Simulation summary

Within SevenNet-0 (machine-learned potential), MgZnAl4O8 (space group F-43m) is found to have an incompressibility of 181 GPa.

Within PBE+SOC, the (11-20) face of WC-type niobium nitride (5.9-Å-thick slab) (remark: doubtful: it includes the strain energy of another functional's geometry) is found to have a surface energy γ of 2.98 J/m2.

Within DFT-PBEsol, the (110) surface of α-CsCl (space group Pm-3m) (5.8 Å film) is found to have an E_vac − E_VBM of 5.49 eV. As measured, CsCl (Pm-3m) has an ionisation energy of 7.71 eV (photoelectric threshold).

Within hybrid DFT (HSE06), GaIn2N3 (space group P3m1) is found to have a calculated largest E_g near the Fermi energy of 0.959 eV and a calculated HOMO-LUMO energy gap ΔE_HL of 0.959 eV.

ordered CdAl2Se3.5S0.5 (space group R3m) was studied in DFT (LDA), where its formation energy equals -0.82 eV per atom.

Zr2HfCN2 (space group P-3m1) was studied in DFT (r2SCAN), where its DOS near E_F (about ±0.4 eV) equals 0.278 states/eV per atom.

Within DFT-PBEsol, ordered Ga0.8Al0.1In0.1As (space group P-4) is found to have a formation energy of -0.31 eV per atom.

The (11-20) face of AlB2-type zirconium diboride (7.9-Å-thick slab) was studied in DFT (r2SCAN), where its calculated band gap equals 0.00 eV.

Tungsten on the tantalum site in ordered Ta0.5Nb0.5Co3 (space group P4/mmm) (substitution level 1/4) was studied in DFT-PBE, where its substitution energy E_sub equals 0.62 eV.

InCdBa3Sb4 (space group Cm) was studied in SevenNet-0 (machine-learned potential), where its G_H equals 8.48 GPa, its isotropic Young's modulus in the Voigt–Reuss–Hill (VRH) scheme equals 22.81 GPa and its largest normal-mode wavenumber at the simulation cell's Brillouin-zone center equals 123.2 cm⁻¹.

Within hybrid DFT (HSE06), germanium on the phosphorus site in HfPN3 (space group Amm2) (substitution level 1/6) (remark: doubtful) is found to have a net μ_spin per cell of 0.000 μ_B and a maximum site-projected spin moment of 0.000 μ_B.

The (110) surface of chalcopyrite CuAlSe2 (space group I-42d) (8.0 Å film) was studied in r²SCAN+D3(BJ)-ATM, where its CBM depth below vacuum equals 3.77 eV.

The (110) face of chalcopyrite silver indium sulfide (6.3-Å-thick slab) was studied in HSE06@PBE, where its calculated minimum vertical band gap equals 2.463 eV. Measurements on bulk AgInS2 (tetragonal chalcopyrite, I-42d) find a band gap of 1.87 eV.

Within r²SCAN+D3(BJ), a 2D sheet of WSSe (space group P3m1) (1L nanosheet) is found to have a mean distance to the closest neighbouring atom of 2.451 angstrom, a geometric thickness (center to center of the outermost atoms) of 3.228 angstrom and an a-axis length of 3.236 angstrom.

A neutral selenium antisite on the cadmium site (7-fold site) in Cd2BaCSe (space group P3m1) (-1% biaxial epitaxial strain on (0001) (ordered-phase indexing), 30-atom simulation cell, elemental phases as reference) was studied in WC (remark: doubtful: it includes the strain energy of another functional's geometry), where its formation energy E_f equals 0.34 eV.

The (001) face of iron (Fe) (space group Fm-3m) (3.4-Å-thick slab) was studied in DFT (r2SCAN), where its DOS near E_F (about ±0.2 eV) equals 0.750 states/eV per atom, its spin polarization ratio near the Fermi energy equals -65.34 % and its maximum site-projected spin moment equals 2.948 μ_B.

Within DFT (LDA), lonsdaleite (carbon) (space group P63/mmc) is found to have a calculated minimum vertical band gap of 4.962 eV. In experiments on C (diamond, Fd-3m), the smallest direct gap is 7.02 eV (single crystal, 295 K, type IIb, optical).

Within HSE06+D3(BJ), the (010) face of ordered Sn0.5Ge0.5N (space group Ima2) (11.5-Å-thick slab) is found to have an E_vac − E_VBM of 4.79 eV.

Within PET-OMAD-S (machine-learned potential), Al2GaB5N8 (space group Pm) is found to have an incompressibility of 273 GPa.

Within PET-OMat-S (machine-learned potential), HfTiGe2Si2 (space group F222) is found to have a frequency of the lowest Γ-point optical mode (negative values denote imaginary frequencies) of 116.0 cm⁻¹.

Within PET-OMAD-S (machine-learned potential), the (010) surface of CaMgC4 (space group Cm) (3.7 Å film) is found to have a surface energy γ of 0.29 J/m2.

A neutral vacant hafnium site (6-fold site) in eta-Hf3N2 (nitrogen-rich, 35 atoms/cell) was studied in DFT-PBEsol, where its formation energy E_f equals 1.03 eV.

Al substituting for Ge in α-quartz GeO2 (space group P3221) (16.7% Al) was studied in LAK, where its net μ_spin per cell equals 1 μ_B and its maximum site-projected spin moment equals 0.381 μ_B.

NbTaC (space group P3m1) was studied in DFT (r2SCAN), where its a-axis length equals 3.123 angstrom and its c lattice constant equals 4.964 angstrom.

SnZrSe4 (space group C2/m) was studied in LDA (VWN), where its DOS near E_F (about ±0.2 eV) equals 0.275 states/eV per atom.

Cadmium on the aluminum site in a sheet of magnesium alanate (MgAl2H8) (substitution level 1/8) was studied in DFT-PBEsol (remark: doubtful), where its net μ_spin per cell equals 1 μ_B.

Within DFT (r2SCAN), TiGeSi (space group Fdd2) is found to have a volume of 14.9 Å³ per atom.

The (11-20) surface of In3Ga2P4As (space group R3m) (6.2 Å film) was studied in SevenNet-l3i5 (machine-learned potential), where its surface energy γ equals 0.59 J/m2.

The (11-20) face of AlGa2AsSb2 (space group P3m1) (6.4-Å-thick slab) was studied in SevenNet-l3i5 (machine-learned potential), where its surface energy γ equals 0.45 J/m2.

Within DFT (r2SCAN), the (0001) surface of Si3As3N (space group P63/m) (7.7 Å film) is found to have a mean distance to the closest neighbouring atom of 2.031 angstrom, a slab thickness between the outermost nuclei of 6.448 angstrom and a closest atom–atom distance of 1.739 angstrom.

Within DFT-PBE, germanium (Ge) is found to have a VRH Poisson's ratio of 0.204, an isotropic aggregate V_P of 4.870 km s⁻¹, a polycrystalline shear wave velocity of 2.968 km s⁻¹ and a Debye characteristic temperature from elastic data of 338.5 K. When it is measured, the Poisson's ratio is 0.28, the longitudinal speed of sound is 5.41 km/s, the transverse speed of sound is 3.1 km/s (293 K) and the Debye temperature is 374 K (diamond, 300 K).

Within PBE+D3(BJ), a sheet of Pt3Se4Te2 (space group P3m1) (1 layer) is found to have an energy of cleavage of 0.82 J/m2.